DFT results

rhombohedral PbSnTe2(11-20) surface (space group R3m), film thickness 8.8 Å; HSE06; E_surf: 0.24 J m⁻²
orthorhombic AgAl3(100) surface (space group Pmmn), film thickness 7.3 Å; MACE-MPA-0 (machine-learned potential); E_surf: 0.84 J m⁻²
Rh2O3(II)-type ferric oxide(100) surface, film thickness 13.8 Å; rigid-ion Morse (force field); E_surf: 3.46 J m⁻²; vs experiment: Fe2O3 (haematite, R-3c): mean surface energy 1.357 J/m² (surface free energy in vacuo)
NiV2S4 (space group C2/m), (001) surface, 15.6 Å film; vdW-DF2 (remark: doubtful: it includes the strain energy of another functional's geometry); E_surf: 1.75 J m⁻²
cubic Fr2NbBr6(110) surface (space group Fm-3m), film thickness 15.2 Å; PBEsol; E_surf: 0.10 J m⁻²
tetragonal MnFe8(110) surface (space group I4/mmm), film thickness 11.8 Å; PET-OMat-S (machine-learned potential); E_surf: 2.58 J m⁻²
orthorhombic PdCrO4(010) surface (space group Cmmm), film thickness 9.5 Å; PET-OMat-S (machine-learned potential); E_surf: 1.04 J m⁻²
tetragonal CaCu8As4(101) surface (space group I4/m), film thickness 10.7 Å; optPBE-vdW (remark: doubtful: it includes the strain energy of another functional's geometry); E_surf: 0.92 J m⁻²